According to HSE06+D3(BJ), O5VW in P4/n has a net spin moment of 0.14 μ_B/atom.
According to DFT-PBEsol, O4Ra3Se2Sr3 in P-1 has a conduction-band effective mass of 0.29 m0.
According to DFT (r2SCAN), AsGa2In2P3 in R3m has a volume per atom of 23.6 Å³ per atom.
At the mBEEF level, As2CaMgSr in Cmc21 shows a calculated electronic band gap of 1.64 eV.
According to r²SCAN+rVV10, LiFe2IO6 in R3 (on the lattice of LiNi2IO6) has a net spin moment of 0.00 μ_B/atom.
According to DFT-PBEsol, GeMg2Sb4Si in I-4 has a lowest Γ-point phonon frequency excluding acoustic modes (imaginary reported as negative) of 40.13 1/cm.
According to PET-OMat-S (machine-learned potential), CaNi2Ga in P63/mmc has an elastic tensor component C44 of 15.26 GPa, a Poisson's ratio (Voigt–Reuss–Hill average) of 0.294, a longitudinal sound speed in the polycrystalline material of 4.417 km/s, a S-wave velocity of the polycrystalline material of 2.385 km/s and a θ_D^el of 302.8 K.
According to hybrid DFT (HSE06), H6K2NaRh in P-3m1 has an enthalpy of formation of -0.42 eV per atom.